Computed values

HSE06 gives MgIn2Te4 (No. 82) a HSE06 hole complexity factor of 1.1, a minimum effective mass of holes over all directions at the HSE06 level of 0.64 mₑ, a maximum effective mass of holes over all directions with the HSE06 hybrid functional of 0.65 mₑ, a minimum same-k energy spacing between the topmost valence band and the next near the valence band maximum in HSE06 of 0.03 eV, an assured Nv*K* for holes (HSE06) of 1.1 and an assured hole density-of-states effective mass (HSE06) of 0.67 mₑ.
HSE06 predicts that CuMg2AlSe4 (No. 121) has a HSE06 hole complexity factor of 0.8, a minimum effective mass of holes over all directions at the HSE06 level of 1.41 mₑ, a maximum effective mass of holes over all directions with the HSE06 hybrid functional of 2.03 mₑ, a minimum same-k energy spacing between the topmost valence band and the next near the valence band maximum in HSE06 of 0.09 eV, an assured Nv*K* for holes (HSE06) of 0.8 and an assured hole density-of-states effective mass (HSE06) of 1.47 mₑ.
HSE06 gives InSiSe3 (No. 162) a HSE06 hole complexity factor of 6.6, a minimum effective mass of holes over all directions at the HSE06 level of 0.49 mₑ, a maximum effective mass of holes over all directions with the HSE06 hybrid functional of 1.71 mₑ, a minimum same-k energy spacing between the topmost valence band and the next near the valence band maximum in HSE06 of 0.05 eV, an assured Nv*K* for holes (HSE06) of 6.6 and an assured hole density-of-states effective mass (HSE06) of 3.28 mₑ.
HSE06 predicts that Cd2ZnTe3 (No. 9) has a HSE06 hole complexity factor of 1.3, a minimum effective mass of holes over all directions at the HSE06 level of 0.50 mₑ, a maximum effective mass of holes over all directions with the HSE06 hybrid functional of 0.57 mₑ, a minimum same-k energy spacing between the topmost valence band and the next near the valence band maximum in HSE06 of 0.02 eV, an assured Nv*K* for holes (HSE06) of 1.3 and an assured hole density-of-states effective mass (HSE06) of 0.64 mₑ.
HSE06 predicts that BeP2 (No. 15) has a HSE06 hole complexity factor of 2.0, a minimum effective mass of holes over all directions at the HSE06 level of 0.41 mₑ, a maximum effective mass of holes over all directions with the HSE06 hybrid functional of 0.46 mₑ, a minimum same-k energy spacing between the topmost valence band and the next near the valence band maximum in HSE06 of 0.03 eV, an assured Nv*K* for holes (HSE06) of 2.0 and an assured hole density-of-states effective mass (HSE06) of 0.67 mₑ.
HSE06 predicts that Ag2CdSiTe4 (No. 121) has a HSE06 hole complexity factor of 0.8, a minimum effective mass of holes over all directions at the HSE06 level of 0.39 mₑ, a maximum effective mass of holes over all directions with the HSE06 hybrid functional of 0.52 mₑ, a minimum same-k energy spacing between the topmost valence band and the next near the valence band maximum in HSE06 of 0.09 eV, an assured Nv*K* for holes (HSE06) of 0.8 and an assured hole density-of-states effective mass (HSE06) of 0.36 mₑ.
HSE06 gives rock salt SrPo a HSE06 hole complexity factor of 1.6, a minimum effective mass of holes over all directions at the HSE06 level of 0.38 mₑ, a maximum effective mass of holes over all directions with the HSE06 hybrid functional of 0.38 mₑ, a minimum same-k energy spacing between the topmost valence band and the next near the valence band maximum in HSE06 of 0.00 eV, an assured Nv*K* for holes (HSE06) of 1.6 and an assured hole density-of-states effective mass (HSE06) of 0.53 mₑ.
HSE06 predicts that ReAlGe (No. 107) has a HSE06 hole complexity factor of 2.3, a minimum effective mass of holes over all directions at the HSE06 level of 0.20 mₑ, a maximum effective mass of holes over all directions with the HSE06 hybrid functional of 7.36 mₑ, a minimum same-k energy spacing between the topmost valence band and the next near the valence band maximum in HSE06 of 1.01 eV, an assured Nv*K* for holes (HSE06) of 2.3 and an assured hole density-of-states effective mass (HSE06) of 0.52 mₑ.